| formula | space group | case | functional | result |
|---|---|---|---|---|
| Ru3Sc3Ge2Si | P-62m, No. 189 | (10-10) slab, film 6.0 angstroms in thickness | r²SCAN+SOC | DOS near EF (about ±0.2 eV) 0.728 states/eV per atom |
| MnSbTe | P3m1, No. 156 | free-standing 2D crystal, 3-layer stack | rVV10 | DOS near EF (about ±0.2 eV) 0.547 states/eV per atom; spin polarisation near the Fermi level 0.08 %; largest local spin magnetic moment μ_spin 3.051 μB |
| Al4CoRh2Ir | R-3m, No. 166 | (11-20) slab, film 4.2 angstroms in thickness | GGA-PBEsol | DOS near EF (about ±0.2 eV) 0.835 states/eV per atom; spin polarisation near the Fermi level -23.09 %; largest local spin magnetic moment μ_spin 0.667 μB |
| WPd4Au | Pmmm | (110) surface, 9.1 Å film | r²SCAN | DOS near EF (about ±0.2 eV) 0.551 states/eV per atom |
| Ga4Mn3 | R-3m, No. 166 | (10-11) slab, film 7.1 angstroms in thickness | r²SCAN+rVV10 | DOS near EF (about ±0.2 eV) 0.473 states/eV per atom; spin polarisation near the Fermi level -25.81 %; largest local spin magnetic moment μ_spin 3.825 μB |
| Ni2AuCu8 | - | (001) film, about 11 Å thick (on the ordered crystal's own axes), with Ag for the outermost Cu | r²SCAN | DOS near EF (about ±0.2 eV) 0.429 states/eV per atom |
| Zr5Fe4Co | P4/mmm | - | r²SCAN | DOS near EF (about ±0.2 eV) 0.795 states/eV per atom; spin polarisation near the Fermi level -23.34 %; largest local spin magnetic moment μ_spin 1.830 μB |
| Mn7Zr6 | R-3m, No. 166 | (10-11) slab, film 4.2 angstroms in thickness | HSE | DOS near EF (about ±0.2 eV) 0.754 states/eV per atom |